HSE06 predicts that ordered Rb0.5Na0.5InO2 (space group P2/m) has a calculated direct band gap of 3.41 eV. r2SCAN+U+rVV10 gives the copper nickel bromide CuNiBr4 (space group Pc) a magnetization M of 0.00 Bohr magnetons per atom. r2SCAN+U gives the manganese palladium fluoride MnPd2F6 (space group P312) an enthalpy of formation of -1.91 eV atom⁻¹. HSE06+D3 gives CuSe2Br (space group P21/c) a V/N of 23.3 Å3/atom.